DFT results

* TbPt2Si (space group #62): DFT-r2SCAN field gradient Vzz (Pt) -17.6 ×10²¹ V/m², field gradient's asymmetry (Pt) 0.44, field gradient's asymmetry (Si) 0.36
* Cr2Pd9Au (space group #123): r²SCAN with spin–orbit coupling orbital moments (spins along c, Cr) 0.021 μB, orbital moments (spins along a, Cr) 0.026 μB
* wadeite (K2ZrSi3O9), electron carriers: r²SCAN with spin–orbit coupling highest power factor over relaxation time (with a coefficient of at least 100 microvolt per K, 300 K) 3.0 ×10¹⁰ W/(m K² s)
* Bi2Sn5S8 (space group #164), p-type transport: HSE06 with spin–orbit coupling highest power factor over relaxation time (with a coefficient of at least 100 microvolt per K, 600 K) 11 ×10¹⁰ W/(m K² s), highest power factor over relaxation time (with a coefficient of at least 100 microvolt per K, 900 K) 19 ×10¹⁰ W/(m K² s)
* Ni2Pt2Cu (space group #71): DFT-r2SCAN field gradient's asymmetry (Ni) 0.29, field gradient Vzz (Pt) 3.75 ×10²¹ V/m², field gradient's asymmetry (Pt) 0.80
* SrAuZn2Ge (space group I4mm): DFT-r2SCAN field gradient Vzz (Au) -12.9 ×10²¹ V/m², field gradient's asymmetry (Au) 0.00
* MgSe2 (space group #166): r²SCAN shifted to the HSE06 gap direct absorption at 589 nm 13 per μm, efficiency of an ideal solar cell 0.5 μm thick by direct absorption 20.7 %
* Pd3Pt4Ge (space group #139): DFT-r2SCAN field gradient Vzz (Pt) -7.49 ×10²¹ V/m², field gradient's asymmetry (Pt) 0.02
* YbPb (space group #123): DFT-r2SCAN resistivity at 300 K 15.0 μΩ cm
* Ni2RuIr (space group #8): DFT-r2SCAN quadrupole coupling size (Ir) 169 MHz, highest NQR line (Ir) 86.9 MHz
* BaFeRuP2 (space group #119): r²SCAN with spin–orbit coupling orbital moments (spins along [1 −1 0], Fe) 0.062 μB, orbital moments (spins along [110], Fe) 0.062 μB
* TiV2Mo2 (space group #63): DFT-r2SCAN elastic constant (C44) 16.1 GPa
* Pt4AuP (space group #15), recoil-free γ-ray resonance absorption by gold-197: DFT-r2SCAN quadrupole splitting (Au) -0.72 mm/s, field gradient Vzz (Au) -5.97 ×10²¹ V/m², field gradient's asymmetry (Au) 0.92
* Pb2Ti3O8 (space group #12), Cr-for-Ti substitution (Cr_Ti), 4h site at (0, 0.26, 0.5), under the most favorable growth conditions for the defect: r²SCAN+rVV10 with HSE06 band edges formation energy with Fermi level in mid gap -0.20 eV
* CaIn2P2 (space group R-3m), electrons: r²SCAN with spin–orbit coupling (remark: The undoped crystal's own electrons and holes change the coefficient by 10 μV/K or more up to 10¹⁸ per cm³ at 900 K, and the second set's often at heavier doping and lower temperature too. Those values hang on the gap, and on giving electrons and holes the same relaxation time. r2SCAN usually makes a gap too narrow. HSE06 gives these bands a gap of 1.12 eV) highest power factor over relaxation time (300 K) 18 ×10¹⁰ W/(m K² s), highest power factor over relaxation time (600 K) 52 ×10¹⁰ W/(m K² s), highest power factor over relaxation time (900 K) 88 ×10¹⁰ W/(m K² s)
* Tb2SiI2 (space group #164): r²SCAN+rVV10 shifted to the HSE06 gap (remark: 4f levels left out) direct absorption at 589 nm 30 per μm